Computed values

compound & symmetry & theory & remark & energy of formation [eV per atom] \\
\hline
MgHfSb & P4/nmm & HSE06 & doubtful: it includes the strain energy of another functional's geometry & -0.5 \\
MnCoFe$_{2}$Pd$_{6}$Ni$_{6}$ & I4mm & PET-OMat-S (machine-learned potential) & - & -0.1 \\
PtAu$_{2}$Zn & P4mm & r2SCAN+rVV10 & doubtful: it includes the strain energy of another functional's geometry & -0.2 \\
Mo3Cr & P4/mmm & r2SCAN & - & 0.1 \\
Mo$_{2}$SeTe$_{3}$ & Pm & PET-OMat-S (machine-learned potential) & doubtful: it includes the strain energy of another functional's geometry & -0.3 \\
La$_{8}$CuSn$_{2}$ & P$\bar{1}$ & HSE06 & doubtful: it includes the strain energy of another functional's geometry & -0.4 \\
VFe$_{2}$Pt$_{3}$ & P4/mmm & PBEsol & - & -0.3 \\
Cs2AuH5 & I4mm & PBEsol & - & -0.2 \\
PdAu$_{2}$Zn$_{2}$ & R$\bar{3}$m & PBEsol & - & -0.3 \\
6H-BaRuO$_{3}$ & - & r2SCAN & - & -2.0 \\
Ba$_{2}$IrO$_{6}$ & Fm$\bar{3}$m & SevenNet-l3i5 (machine-learned potential) & - & -1.5 \\
Ca$_{2}$MgAg$_{3}$ & P$\bar{3}$m1 & PBEsol & - & -0.3 \\
SnPb4Se5S & C2/m & PET-MAD-S 1.6 (machine-learned potential) & - & -0.5 \\
Zn2GeSi2O8 & C2/m & r2SCAN+D3(BJ) & doubtful: it includes the strain energy of another functional's geometry & -2.2 \\
Ga$_{5}$PAs$_{2}$Sb$_{2}$ & I$\bar{4}$m2 & r2SCAN & - & -0.3 \\
SnGe$_{4}$Si$_{7}$ & Cm & PBEsol & - & 0.1 \\
Ba$_{6}$Sr$_{2}$Pd & Fm$\bar{3}$m & PBEsol & - & -0.1 \\
Hf$_{4}$Mn & I4/m & PBEsol & - & -0.1 \\
Al$_{6}$B$_{2}$N$_{2}$AsP$_{5}$ & P1 & HSE06 & doubtful: it includes the strain energy of another functional's geometry & -0.5 \\
RbCuMnTeS & C2221 & PBEsol & not the ground state & -0.5 \\
Ta$_{4}$FeCo & I422 & SevenNet-0 (machine-learned potential) & - & -0.3 \\
CsIF & I4/mmm & HSE06 & - & -1.9 \\
LaBi2Sb2 & Cmcm & HSE06 & doubtful: it includes the strain energy of another functional's geometry & -0.5 \\
MgAgCl$_{3}$ & P$\bar{3}$1m & PBEsol & - & -1.3 \\
CrRuIrGa & F$\bar{4}$3m & r2SCAN & not the ground state & -0.4 \\
Zr$_{2}$NiP$_{2}$ & P6$_{3}$/mmc & MACE-MPA-0 (machine-learned potential) & - & -1.3 \\
Ba$_{9}$In$_{4}$ & I4/m & r2SCAN & - & -0.4 \\
CsRb3Ge2Cl6Br2 & Amm2 & LDA & doubtful: it includes the strain energy of another functional's geometry & -1.8 \\
Ga2Te5 & I4/m & PET-MAD-S 1.6+D3(BJ) (machine-learned potential) & - & -0.3 \\
NbW$_{2}$AlN$_{4}$ & P3m1 & PET-OMat-S (machine-learned potential) & - & -0.5 \\
TiRhSi & Pnma & PBEsol & - & -1.0 \\
Hf$_{3}$TiIr$_{2}$Al$_{16}$ & I4mm & HSE06 & - & -0.6 \\